DFT results

When Pm-3m LaZn(110) on P4mm PbTiO3(100) is calculated with r2SCAN+rVV10 (remark: this method failed a lab check: work of separation), the interface separation energy is 2.38 J/m². When MoSe$_{2}$(0001)/Ag$_{2}$SeO$_{4}$(001) is calculated with r2SCAN+rVV10, the interface separation energy is 0.426 J/m², the minimum atom–atom distance between film and substrate is 3.01 angstrom and the interface dipole is -0.778 eV. When Pnma PdGe(011) on Pnma PdSi(011) is calculated with r2SCAN+rVV10, the interface separation energy is 2.74 J/m², the minimum atom–atom distance between film and substrate is 2.47 angstrom and the ΔΦ (PdGe relative to PdSi) is -0.0706 eV. When PrBr$_{3}$(10-10)/GaAs(111)A, fit 2 is calculated with r2SCAN+rVV10, the minimum atom–atom distance between film and substrate is 2.37 angstrom and the interface dipole is -0.252 eV. We ran r2SCAN+rVV10 on rhombohedral GeTe(11-20)/t-ZrO$_{2}$(001) and found that its interface separation energy is 0.340 J/m², its minimum atom–atom distance between film and substrate is 2.22 angstrom and its interface dipole is 0.0960 eV. We ran r2SCAN+rVV10 on Ag$_{2}$F(01-11)/ZrSiS(001) and found that its interface separation energy is 0.996 J/m², its minimum atom–atom distance between film and substrate is 2.08 angstrom and its ΔΦ (Ag$_{2}$F relative to ZrSiS) is -0.104 eV. When Nb$_{2}$AlC(0001)/GaPO$_{4}$(0001) is calculated with r2SCAN+rVV10, the minimum atom–atom distance between film and substrate is 2.16 angstrom. We ran r2SCAN+rVV10 on YP(100)/SrSnO$_{3}$(010) and found that its minimum atom–atom distance between film and substrate is 2.37 angstrom and its interface dipole is 0.694 eV. When SrNb$_{4}$O$_{6}$(001)/NbO(100) is calculated with r2SCAN+rVV10, the interface separation energy is 3.84 J/m², the minimum atom–atom distance between film and substrate is 2.11 angstrom and the ΔΦ (SrNb$_{4}$O$_{6}$ relative to NbO) is -0.261 eV. When P63/mmc Zr2N2S(0001) on R-3m KTbS2(0001) is calculated with r2SCAN+rVV10 with HSE06 band edges (remark: 4f levels left out), the band offset VBM(Zr$_{2}$N$_{2}$S) − VBM(KTbS$_{2}$) is -1.21 eV and the band offset CBM(Zr$_{2}$N$_{2}$S) − CBM(KTbS$_{2}$) is -2.92 eV. When CuZn(110) on Sn-ended Ti2SnC(0001) (211 MAX structure) is calculated with r2SCAN+rVV10, the work of interfacial separation per unit area is 1.92 J/m², the effective work of adhesion min(W$_{sep}$, 2γ_metal) is 1.92 J/m², the angle of contact is 79.0 ° and the interfacial separation is 2.48 angstrom. When TiAl$_{3}$(101)/SrSi$_{6}$N$_{8}$(010) is calculated with r2SCAN+rVV10, the minimum atom–atom distance between film and substrate is 1.89 angstrom and the interface dipole is 0.251 eV. We ran r2SCAN+rVV10 on Ni$_{2}$Si(001)/CuAl(11-2) and found that its interface separation energy is 3.71 J/m², its minimum atom–atom distance between film and substrate is 2.31 angstrom and its ΔΦ (Ni$_{2}$Si relative to CuAl) is 0.451 eV. We ran r2SCAN+rVV10 on GeS(100)/AlO$_{2}$H(100) and found that its interface separation energy is 0.346 J/m², its minimum atom–atom distance between film and substrate is 2.87 angstrom and its interface dipole is -0.127 eV. When the Si$_{0.8125}$Ge$_{0.0625}$Sn$_{0.125}$/Ge$_{0.78125}$Si$_{0.21875}$ interface (substrate: Si$_{0.5}$Ge$_{0.5}$(001)) is calculated with HSE06 + SOC, the band offset CBM(Si$_{0.21875}$Ge$_{0.78125}$) − CBM(Si$_{0.8125}$Ge$_{0.0625}$Sn$_{0.125}$) is 0.292 eV, the band offset VBM(Si$_{0.8125}$Ge$_{0.0625}$Sn$_{0.125}$) − VBM(Si$_{0.21875}$Ge$_{0.78125}$) is -0.254 eV, the calculated E$_{g}$(Si$_{0.8125}$Ge$_{0.0625}$Sn$_{0.125}$) is 0.794 eV and the calculated E$_{g}$(Ge0.78125Si0.21875) is 0.832 eV. When TiP$_{2}$S$_{6}$(110)/SnO$_{2}$(110) is calculated with r2SCAN+rVV10, the interface separation energy is 0.520 J/m², the minimum atom–atom distance between film and substrate is 1.63 angstrom and the interface dipole is -0.425 eV. When CaTe(100)/BaSnO$_{3}$(110), fit 2 is calculated with r2SCAN+rVV10, the interface separation energy is 1.05 J/m², the minimum atom–atom distance between film and substrate is 2.16 angstrom and the interface dipole is -0.219 eV. When a DyH$_{2}$(110) contact to HfS$_{3}$(001) is calculated with r2SCAN+rVV10 with HSE06 band edges (remark: this method failed a lab check: a barrier's change between two metals on one substrate; 4f levels left out), the n-type Schottky barrier is 0.290 eV and the p-type Schottky barrier is 1.65 eV. We ran r2SCAN+rVV10 on ScSi(010)/InSb(110) (remark: this method failed a lab check: work of separation) and found that its interface separation energy is 1.10 J/m². We ran r2SCAN+rVV10 on NbSe$_{3}$(001)/TiN(100) and found that its interface separation energy is 1.00 J/m², its minimum atom–atom distance between film and substrate is 2.63 angstrom and its ΔΦ (NbSe$_{3}$ relative to TiN) is 2.46 eV. When Hf$_{3}$Al$_{3}$C$_{5}$(0001)/ε-GaSe(0001) is calculated with r2SCAN+rVV10, the minimum atom–atom distance between film and substrate is 2.68 angstrom and the interface dipole is -0.516 eV. We ran a dielectric-dependent hybrid + SOC on β-Al0.25In0.25Ga1.5O3/β-Al0.5In0.5GaO3 on β-In0.25Ga1.75O3(010) and found that its band offset CBM(β-Al$_{0.5}$In$_{0.5}$GaO$_{3}$) − CBM(β-Al$_{0.25}$In$_{0.25}$Ga$_{1.5}$O$_{3}$) is -0.0468 eV, its calculated E$_{g}$(β-Al$_{0.25}$In$_{0.25}$Ga$_{1.5}$O$_{3}$) is 4.90 eV and its calculated E$_{g}$(β-Al$_{0.5}$In$_{0.5}$GaO$_{3}$) is 4.69 eV. We ran r2SCAN+rVV10 on MoC(11-20)/Cu(100), fit 4 and found that its interface separation energy is 3.43 J/m², its minimum atom–atom distance between film and substrate is 2.02 angstrom and its ΔΦ (MoC relative to Cu) is -0.287 eV. When Rh(111)/AgInO$_{2}$(01-12) is calculated with r2SCAN+rVV10 (remark: this method failed a lab check: work of separation), the interface separation energy is 1.85 J/m².